Simulation summary

At the HSE level, a pair made of Ca at the Ga position and Mg at the Ga position in wurtzite GaN (charge -1, spin 1/2, about Cs symmetry, nucleus: Ga with 4 N at 1.90 to 1.97 Å, 3.43 Å from the atom with the most spin, mean of 2 alike) shows a nuclear quadrupole coupling constant (NQCC) of gallium-69 of -12.7 MHz, an asymmetry parameter η of 0.70, a net unpaired spin inside the atomic Voronoi polyhedron of -0.001 electrons and a p-orbital spin population in the atom's PAW sphere of -0.001 electrons.
At the r2SCAN on HSE06 geometries level, Li on Ga's site next to Ti on Ga's site in β-Ga2O3 (C2/m) (charge 0, spin 1/2, on the Ga site with 4 O at a mean 1.84 Å and the Ga site with 6 O at a mean 2.00 Å, about C1 symmetry, nucleus: Ga with 4 O at 1.83 to 1.86 Å, 3.31 Å from the atom with the most spin) (remark: the sign means little, as η is near 1) shows a nuclear quadrupole coupling constant (NQCC) of gallium-69 of 15.8 MHz.